HSE06 predicts that H on the O site in pyrite-type SnO2 (space group Pa-3, No. 205) (on 1 of 16 sublattice sites) (remark: doubtful: it includes the strain energy of another functional's geometry) has an energy of substitution of 4.7 eV.
PBEsol gives Ta on the Nb site (next to 4 Ge, 4 Nb, 4 Ni and 1 Si) in Nb2Ni2GeSi (space group P4mm, No. 99) (on 1 of 8 sublattice sites) an energy of substitution of 0.2 eV.
PBEsol gives Cl on the S site in Sc4As2SeS (space group P2/m, No. 10) (on 1 of 4 sublattice sites) an energy of substitution of 1.2 eV.
PBEsol predicts that Cu on the Pd site (next to 8 Pd and 4 Ta) in TaPd6Te (space group P4/mmm, No. 123) (on 1 of 24 sublattice sites) has an energy of substitution of 0.5 eV.
PBEsol gives Ti on the Zr site in ZrRu3C (space group Pm-3m, No. 221) (on 1 of 8 sublattice sites) an energy of substitution of 0.6 eV.
HSE06 gives Pb substituting for Si in Hf2ZnSi (space group P-1) (1 in 8) (remark: doubtful: it includes the strain energy of another functional's geometry) an energy of substitution of 2.2 eV.
PBEsol predicts that Cu on the Co site in MgLaCoAl2 (space group P4/mmm, No. 123) (on 1 of 8 sublattice sites) has an energy of substitution of 1.1 eV.
WC predicts that Sc on the Zr site (11-fold site) in Zr6AuBi2 (space group P31m, No. 157) (on 1 of 18 sublattice sites) (remark: doubtful: it includes the strain energy of another functional's geometry) has an energy of substitution of -0.2 eV.
PBEsol gives Zn on the Mg site in MgTi (space group P4/nmm, No. 129) (on 1 of 18 sublattice sites) an energy of substitution of -0.3 eV.
r2SCAN+rVV10 predicts that Ru on the Lu site in M-type LuTaO4 (space group C2/c, No. 15) (on 1 of 4 sublattice sites) has an energy of substitution of 9.8 eV.
PET-OMat-S+D3(BJ) (machine-learned potential) predicts that Sb on the Zn site (3-fold site) in CdZnSiO4 (space group Cm, No. 8) (on 1 of 4 sublattice sites) has an energy of substitution of 1.3 eV.
r2SCAN gives Ga on the Ge site (site 2 of 3) in La2PdAu3Ge4 (space group P-4m2, No. 115) (on 1 of 16 sublattice sites) (remark: doubtful) an energy of substitution of -0.5 eV.